Simulation summary

r²SCAN+rVV10 gives In2SeS2 in P-3m1 a bulk modulus K of 40 GPa.
perturbation theory (r²SCAN) predicts that Mg7Si2Bi2 in R-3m (temperature: 900, bands: hse06, carriers: holes, doping: 19) has an optical dielectric constant (AMSET input) of 13.9.
r²SCAN+rVV10 predicts that TlMn3AuTe4 in Ima2 has a maximum local magnetic moment of 4.26 μB, a saturation magnetic polarisation Js of 0.00 T and an E(lowest non-FM order) − E(FM) of -253 meV per magnetic atom.
r²SCAN+rVV10 predicts that the (310) surface plane of cubic perovskite YRh3B has an electron work function of 4.19 eV.
GGA-PBEsol predicts that TiVRe2 in Fm-3m has a ρ(300 K) for 8 nm × 8 nm wire of 16.8 μΩ·cm.
r²SCAN predicts that B1 aluminum nitride (temperature: 300, grain: 20) has a lattice contribution to the c-axis thermal conductivity at 300 K from Boltzmann transport theory at the r2SCAN level of 75.30 W/m-K. Experimentally, AlN (hexagonal, P63mc) has a thermal conductivity of 285 W/(m K).
r²SCAN gives Zr4O5N2 in C2/c a density of 5.76 g/cm3 and an atomisation energy per atom of 7.31 eV atom⁻¹.
a model fitted to full electron-phonon transport (PBEsol, on bands fitted to HSE06's) predicts that CuCdZnAlTe4 in I-4 (carriers: electrons) has a peak directionally averaged thermoelectric power factor for electrons, predicted by a model fit to full matrix elements of 9.6 μW/(cm K²).
r²SCAN gives TiVAlN in P63mc a computed band gap Eg of 0.00 eV.
r²SCAN gives the (111) surface plane of CaInSn2 in P4/mmm a surface energy of 0.48 J m⁻².
r²SCAN predicts that the (211) surface plane of MgAg2Sn in Fm-3m has a surface energy of 0.48 J m⁻².
r²SCAN+rVV10 predicts that barium thiosilicate in Pnma has a V/N of 25.9 Å^3/atom.
r²SCAN predicts that the (001) surface plane of Ti4Ge3SiO16 in P-42m has a surface energy of 2.14 J m⁻².
Boltzmann equation in PET-MAD, on a structure that the potential relaxed and DFT didn't predicts that hafnium(IV) nitride in Pnma (temperature: 300) has a MLIP-BTE fraction of phonon thermal conductivity arising from intermode tunneling at 300 K of 10.37 %, a relative contribution of four-phonon processes to the scattering of heat-carrying modes at 300 K, from the Boltzmann transport equation with a machine-learned potential of 7.7 %, a phonon mean-free-path at a normalised accumulated thermal conductivity of 0.5 at 300 K (Peierls–Boltzmann equation, ML interatomic potential) of 13.8 nm, a MLIP lattice thermal conductivity in the a direction at 300 K from the phonon BTE of 3.58 W/m-K, a MLIP-based phonon thermal conductivity in the b direction at 300 K from Boltzmann transport theory of 8.57 W/m-K and a phonon thermal conductivity along the c axis at 300 K from the BTE with an ML potential of 3.41 W/m-K.
r²SCAN+rVV10 predicts that Al5O6(NO2)(OH)2 in P-1 has a computed band gap Eg of 2.96 eV.
r²SCAN+U gives Nb3V3O8 in Cm a density of 5.94 g/cm3 and a decomposition energy ΔEd (compound minus competing phases) of 122 meV per atom.
r²SCAN+U gives NiAu2O4 in I4/mmm a bulk modulus K of 140 GPa.
Boltzmann equation in r²SCAN+rVV10, with W's mass set to 96 gives WMoS4 in P-6m2 (temperature: 300, mass of: W, mass: 96.0) a coherence fraction κC/(κP + κC) at 300 K from r2SCAN BTE calculations with one element's mass modified of 0.08 %, a Γ_4ph/Γ_total of heat-carrying phonons at 300 K (r2SCAN, BTE, mass of one element changed) of 1.8 %, a phonon MFP at 50% κL accumulation at 300 K from the r2SCAN BTE with the atomic mass of one element modified of 185.7 nm, an a-axis lattice thermal conductivity κ_lat at 300 K with mass substitution on one element (r2SCAN, phonon BTE) of 117.59 W/m-K, a κl,b (300 K, BTE, r2SCAN, mass substitution on one element) of 117.59 W/m-K and a κph ∥ c (300 K, phonon BTE, DFT-r2SCAN, modified mass for one element) of 3.45 W/m-K.
DD-RSH-CAM with spin-orbit coupling predicts that bismuth oxide in Fd-3m has a computed band gap Eg of 4.28 eV. As measured, Bi2O3 (phase not stated) has a band gap of 2.8 eV (n-type electrode).
Meep, on r²SCAN predicts that La3MgS4 in R-3m has a polarization extinction ratio (PER) of the wire grid at 193 nm of 30.2 dB and a transmission of the wire grid at 193 nm of 27 %.
r²SCAN's bands fitted to HSE06's (with spin-orbit coupling) predicts that Tl2CuCdScTe4 in Cm has a HSE06+SOC band gap of the bands used of 1.23 eV.
r²SCAN+rVV10 gives the (210) surface plane of zinc-blende copper(I) chloride (remark: perhaps lowered by a distortion) a surface energy of 0.26 J m⁻².
r²SCAN gives La9Al5S21 in R3 a bulk modulus K of 59 GPa.
r²SCAN+rVV10 gives Tm5S7 in C2/m an absolute reflectance anisotropy between polarizations at 1064 nm of 35 points.
Boltzmann equation in r²SCAN gives LuTaP2 in P63/mmc (temperature: 300) (remark: without scattering by electrons; metallic, and in good metals electrons carry most of the heat; the lattice part leaves out scattering by electrons, so may be too high) a mean κ_lat at T = 300 K obtained by solving the phonon Boltzmann equation with r2SCAN force constants of 35.38 W/m-K, a minimum over directions of the lattice thermal conductivity κl at 300 K from r2SCAN Boltzmann transport of 28.51 W/m-K and a max-to-min anisotropy ratio of the phonon thermal conductivity at 300 K from r²SCAN BTE calculations of 1.36.
r²SCAN+rVV10 gives phosphorus trioxide in P21/c a computed band gap Eg of 3.49 eV.
r²SCAN+U predicts that CsCuO in I41/acd has a rigidity modulus of 11 GPa and an E of 28 GPa.
r²SCAN+rVV10 gives TaBSe3 in P3m1 a rigidity modulus of 36 GPa and an E of 90 GPa.
r²SCAN predicts that Nb4MoSi2P in I4/mcm has a density of 7.49 g/cm3, an atomisation energy per atom of 6.20 eV atom⁻¹ and a D(EF) of 0.589 per eV per atom.
HSE gives BaCu2O4 in I41/a a computed minimum direct band gap of 2.26 eV.
r²SCAN gives tungsten trioxide in P21 an electronic contribution to the dielectric constant of 5.24, a lowest optical phonon frequency ω_opt(Γ) of 37 cm⁻¹, a highest zone-centre vibrational frequency including the LO shift of 1076 cm⁻¹ and a mean polar phonon frequency of 128 cm⁻¹. In the lab, WO3 (P21/c) shows an electronic permittivity of 5 (300 K).
HSE predicts that Ga2SbAs in Pmn21 has a computed minimum direct band gap of 0.78 eV. Experiment gives GaAs0.5Sb0.5 (alloy, F-43m) a band gap of 0.81 eV.